* LuCu4Ga (Cmmm): PET-OMAD-S (machine-learned potential) lowest optical phonon at the zone centre (negative if imaginary) 47.71 cm⁻¹
* TaNbFe (Imma): r2SCAN meta-GGA lattice constant a 5.223 Å, lattice constant b 5.341 Å, lattice constant c 6.681 Å, density 11.75 g/cm³, mean distance to the nearest neighbour 2.588 Å
* CaPdAs2O6 (R3): WC electron effective mass 1.59 m_e
* AgTlTe (P4/nmm): r2SCAN meta-GGA (remark: without LO-TO splitting) highest zone-center phonon 107 cm-1
* L12 Fe3Ga (Pm-3m), (001) in-plane biaxial strain of -1%: r2SCAN meta-GGA computed band gap 0.0 eV
* Sr2AgP (R-3m): MACE-MPA-0 (machine-learned potential) (remark: without LO-TO splitting) highest zone-center phonon 198 cm-1
* palladium selenite (P21/m), (001) in-plane biaxial strain of -0.8%: r2SCAN+rVV10 lowest optical phonon at the zone centre (negative if imaginary) 100.0 cm⁻¹
* TiNbNi2Zn2 (P-3m1): MS0 volume 13 Å³/atom
* Ga3PAs2 (Cmc21), on the lattice of Al3PAs2: AK13 computed band gap 1.8 eV
* TaRuNiCu (Pmmm): r2SCAN+rVV10 density of states within about 0.2 eV of the Fermi level 0.230 states/eV per atom
* Zn4S2SeTe (I-42m): optB86b-vdW+U computed smallest direct gap 1.478 eV
* HgAlTeI (P3m1): SevenNet-0 (machine-learned potential) (remark: doubtful: it relaxed to a cell whose proportions differ from the given one's by over 8%; without LO-TO splitting) highest zone-center phonon 405 cm-1